Within r2SCAN, BaSr2Ga2Ge2 [Immm, No. 71] is found to have a Sr NQCC (absolute value) of 0.915 MHz, a maximum strontium nuclear quadrupole resonance (NQR) frequency of 0.152 MHz, a principal component of the electric field gradient at the gallium site of -1.67 ×10²¹ V/m², a Ga quadrupolar asymmetry parameter ηQ of 0.21, a Ga NQCC (absolute value) of 6.89 MHz and a maximum gallium nuclear quadrupole resonance (NQR) frequency of 3.47 MHz.

LaCu2Ge2 [I4/mmm, No. 139] was studied in r2SCAN, where its Cu NQCC (absolute value) equals 6.03 MHz, its maximum copper nuclear quadrupole resonance (NQR) frequency equals 3.02 MHz, its principal component of the electric field gradient at the germanium site equals 7.95 ×10²¹ V/m², its Ge quadrupolar asymmetry parameter ηQ equals 0.00, its Ge NQCC (absolute value) equals 37.7 MHz and its maximum germanium nuclear quadrupole resonance (NQR) frequency equals 6.28 MHz.

Cs2MnSnCl6 [Fm-3m] was studied in r2SCAN+U+rVV10, where its Cl NQCC (absolute value) equals 18.9 MHz and its maximum chlorine nuclear quadrupole resonance (NQR) frequency equals 9.47 MHz.

Within r2SCAN, Ca10AlTi8TaSi10O50 [P-1, No. 2] is found to have a Ta NQCC (absolute value) of 4188 MHz and a maximum tantalum nuclear quadrupole resonance (NQR) frequency of 893 MHz.

Within r2SCAN, Mg2NiRuGe2 [Ibam] is found to have a Ni NQCC (absolute value) of 3.79 MHz, a maximum nickel nuclear quadrupole resonance (NQR) frequency of 2.18 MHz, a principal component of the electric field gradient at the ruthenium site of -6.80 ×10²¹ V/m², a Ru quadrupolar asymmetry parameter ηQ of 0.73, a Ru NQCC (absolute value) of 75.6 MHz and a maximum ruthenium nuclear quadrupole resonance (NQR) frequency of 20.9 MHz.

Within r2SCAN, epsilon-Ti2N is found to have a N NQCC (absolute value) of 0.167 MHz and a maximum nitrogen nuclear quadrupole resonance (NQR) frequency of 0.126 MHz.

Within r2SCAN, Ba2PdGa4Ge3 [P-4m2] is found to have a Pd NQCC (absolute value) of 59.1 MHz and a maximum palladium nuclear quadrupole resonance (NQR) frequency of 17.7 MHz.

AuRu(SO4)2 [P-1] was studied in r2SCAN, where its S NQCC (absolute value) equals 1.64 MHz and its maximum sulfur nuclear quadrupole resonance (NQR) frequency equals 0.850 MHz.

Within r2SCAN, Mg4Ni3Cu [P4/mmm, No. 123] is found to have a Cu NQCC (absolute value) of 1.56 MHz and a maximum copper nuclear quadrupole resonance (NQR) frequency of 0.779 MHz.

Within r2SCAN+rVV10, RbMgSnTe3 [P21/m, No. 11] is found to have a Mg NQCC (absolute value) of 1.70 MHz, a maximum magnesium nuclear quadrupole resonance (NQR) frequency of 0.453 MHz, a principal component of the electric field gradient at the tin site of 1.28 ×10²¹ V/m² and a Sn quadrupolar asymmetry parameter ηQ of 0.19.

Within r2SCAN+U, Pb2MnAlO2(BO3)2 [P21/c, No. 14] is found to have a B NQCC (absolute value) of 2.50 MHz and a maximum boron nuclear quadrupole resonance (NQR) frequency of 1.26 MHz.

Within r2SCAN, La2CrPd3As4 [P-4m2] is found to have a Cr NQCC (absolute value) of 2.34 MHz and a maximum chromium nuclear quadrupole resonance (NQR) frequency of 1.17 MHz.

Within r2SCAN, Ca2MgBiN [P4/mmm] is found to have a Mg NQCC (absolute value) of 23.5 MHz, a maximum magnesium nuclear quadrupole resonance (NQR) frequency of 7.04 MHz, a principal component of the electric field gradient at the bismuth site of -37.7 ×10²¹ V/m², a Bi quadrupolar asymmetry parameter ηQ of 0.00, a Bi NQCC (absolute value) of 385 MHz and a maximum bismuth nuclear quadrupole resonance (NQR) frequency of 64.2 MHz.

Within r2SCAN, Mg2PtGa3 [P63/mmc, No. 194] is found to have a Ga NQCC (absolute value) of 15.7 MHz and a maximum gallium nuclear quadrupole resonance (NQR) frequency of 8.10 MHz.

LaRuPF [P4/nmm, No. 129] was studied in r2SCAN, where its Ru NQCC (absolute value) equals 30.0 MHz, its maximum ruthenium nuclear quadrupole resonance (NQR) frequency equals 8.99 MHz, its principal component of the electric field gradient at the phosphorus site equals -1.95 ×10²¹ V/m², its P quadrupolar asymmetry parameter ηQ equals 0.00, its principal component of the electric field gradient at the fluorine site equals 1.37 ×10²¹ V/m² and its F quadrupolar asymmetry parameter ηQ equals 0.00.

Within r2SCAN+U+rVV10, KPbVBr6 [P-31c, No. 163] is found to have a Br NQCC (absolute value) of 128 MHz and a maximum bromine nuclear quadrupole resonance (NQR) frequency of 71.8 MHz.